{"formula": "gaseous BClI2", "case": "name: chlorodiiodoborane", "xc": "binary-encounter-Bethe (BEB) theory on G0W0 levels//ωB97X-D3(BJ)", "remark": "not checked against measurements", "σ_ion (total, electron impact, 70 eV) [Å²]": 15.7, "σ_ion (total, electron impact, 100 eV) [Å²]": 14.5, "σ_ion (total, electron impact, 200 eV) [Å²]": 10.6, "σ_ion (total, electron impact, 500 eV) [Å²]": 5.88, "σ_ion (total, electron impact, 1000 eV) [Å²]": 3.47}
{"formula": "gaseous BeS", "case": "name: beryllium monosulfide", "xc": "binary-encounter-Bethe (BEB) theory on G0W0 levels//ωB97X-D3(BJ)", "remark": "not checked against measurements", "σ_ion (total, electron impact, 70 eV) [Å²]": 7.24, "σ_ion (total, electron impact, 100 eV) [Å²]": 6.51, "σ_ion (total, electron impact, 200 eV) [Å²]": 4.64, "σ_ion (total, electron impact, 500 eV) [Å²]": 2.51, "σ_ion (total, electron impact, 1000 eV) [Å²]": 1.48}
{"formula": "gaseous SbCl4", "case": "name: antimony tetrachloride", "xc": "binary-encounter-Bethe (BEB) theory on G0W0 levels//ωB97X-D3(BJ)", "remark": "not checked against measurements", "σ_ion (total, electron impact, 70 eV) [Å²]": 17.7, "σ_ion (total, electron impact, 100 eV) [Å²]": 16.7, "σ_ion (total, electron impact, 200 eV) [Å²]": 12.7, "σ_ion (total, electron impact, 500 eV) [Å²]": 7.17, "σ_ion (total, electron impact, 1000 eV) [Å²]": 4.27}
{"formula": "gaseous Ge(SH)3", "case": "name: tris(sulfanyl)germanium", "xc": "binary-encounter-Bethe (BEB) theory on G0W0 levels//ωB97X-D3(BJ)", "remark": "not checked against measurements", "σ_ion (total, electron impact, 70 eV) [Å²]": 16.6, "σ_ion (total, electron impact, 100 eV) [Å²]": 15.3, "σ_ion (total, electron impact, 200 eV) [Å²]": 11.2, "σ_ion (total, electron impact, 500 eV) [Å²]": 6.18, "σ_ion (total, electron impact, 1000 eV) [Å²]": 3.65}